Simulation summary

According to DD-RSH-CAM, Nb on Al's site in zinc-blende AlP (space group F-43m) has a highest stable charge of 2 e and a lowest stable charge of 0.00 e.